DFT-LDA run on Ti3Sn (Pm-3n) finished: density of states within about 0.4 eV of the Fermi energy = 1.554 states/eV per atom
HISS run on Ga2SnI6 (R3) finished: theoretical direct band gap = 2.959 eV, hole conductivity effective mass (directional harmonic mean) = 1.060 m0
AM05+SOC run on pyrite-type PdSe2, Cr substitutional on Pd (Cr_Pd), substituted fraction x = 1/8 finished: density of states within about 0.4 eV of the Fermi energy = 0.594 states/eV per atom, total magnetic moment per cell = 2.419 μB, highest spin moment of any atom = 2.685 μB, magnitude of the largest atomic orbital magnetic moment = 0.007 μB
DFT (PBEsol) run on U2N2S (P-3m1), neutral missing N atom (v_N), 30-atom cell, μi = μi(pure element) finished: energy of formation = 3.66 eV
DFT (PBEsol) run on W3B2 (P4/mbm), (101) surface plane, slab thickness = 8.4 Å finished: density of states within about 0.2 eV of the Fermi energy = 0.576 states/eV per atom
r2SCAN meta-GGA run on ZrSeTe (C2/m), 2D form, 1-layer slab finished: electron affinity (EA) = 5.01 eV
HISS run on In4PAs3 (Pmn21), (010) surface plane, slab thickness = 17.1 Å finished: theoretical Eg = 1.47 eV
r2SCAN meta-GGA run on La8P8Se7S (Pm) finished: mean atomic volume = 24.9 A^3/atom
PET-MAD-S 1.6 (machine-learned potential) run on Sc3Zn9Al2 (C2/m), Lu substitutional on Sc (Lu_Sc) (12-fold site), substituted fraction x = 1/6 finished: energy of substitution = -0.12 eV
DFT (PBEsol) run on NiSnSb (R-3m) finished: bulk modulus B = 96 GPa
r2SCAN meta-GGA run on RuRh3 (I4/mmm), (100) surface, 5.7 Å film finished: density of states within about 0.2 eV of the Fermi energy = 1.390 states/eV per atom
PET-MAD-S 1.6 (machine-learned potential) run on TaNb7 (I4/mmm), neutral missing Ta atom (v_Ta), Ta-rich case, periodic cell with 32 atoms finished: energy of formation = 2.64 eV
MS1 run on B3PAsSb (Cm), (010) surface plane, slab thickness = 3.4 Å finished: ionization potential = 5.64 eV
HSE06 hybrid DFT run on CaCo4In6 (I-42m), (001) surface plane, slab thickness = 9.5 Å finished: density of states within about 0.2 eV of the Fermi energy = 0.370 states/eV per atom, highest spin moment of any atom = 1.853 μB
r2SCAN meta-GGA run on In6P2AsSb3 (Pmm2), Pb substituting for In (site 6 of 6), 1 in 12 finished: a = 4.499 Å, unit-cell edge length b = 4.431 Å, lattice parameter c = 18.82 Å, ⟨d⟩ from the doped site to its 4 NNs = 2.848 Å, volumetric strain based on volume per atom = 1.808 %
HISS run on Rb3SbF6 (R3), O substitutional on F (O_F) (site 1 of 2), substituted fraction x = 1/24 finished: theoretical HOMO-LUMO gap = 2.123 eV, total magnetic moment per cell = 1 μB
DFT-LDA run on YMnAu4 (P4/mmm), (110) surface, 10.0 Å film finished: electron work function = 4.14 eV
DFT (PBEsol) run on Ta4NbV3C8 (Pmm2) finished: density of states within about 0.4 eV of the Fermi energy = 0.429 states/eV per atom
PET-OMat-S (machine-learned potential) run on Ba2Ga2SnGeSb6 (Pm) finished: bulk modulus B = 28 GPa
r²SCAN+rVV10 run on CrRu3 (Imm2), (100) surface plane, slab thickness = 4.0 Å (remark: doubtful: a missing or small moment may come from starting with too little spin, or none) finished: electron work function = 4.44 eV
SevenNet-0 (machine-learned potential) run on Rb3AuSn4 (Pmmn), (001) surface plane, slab thickness = 13.1 Å finished: surface energy per unit area = 0.22 J/m2
r²SCAN+rVV10+SOC run on BaPtGa (P213), (001) surface plane, slab thickness = 13.6 Å finished: electron work function = 2.97 eV
r2SCAN meta-GGA run on hexagonal YGaO3 (P63cm), Re substitutional on Ga (Re_Ga), substituted fraction x = 1/6 (remark: doubtful) finished: highest spin moment of any atom = 2.063 μB
r²SCAN+SOC run on SnGe8Si (R3m), In substitutional on Ge (In_Ge) (site 4 of 8), substituted fraction x = 1/24 finished: density of states within about 0.4 eV of the Fermi energy = 0.116 states/eV per atom